Calculated properties

With VASP (PBEsol, Makov-Payne), we obtain for threefold-coordinated F adjacent to Sn and Zr in polar HfO2 at Δμ(O) = −3 eV a thermal trap depth (1st electron) of 1.33 eV, an optical detrapping energy of the first captured electron of 2.44 eV and a binding energy of -0.135 eV.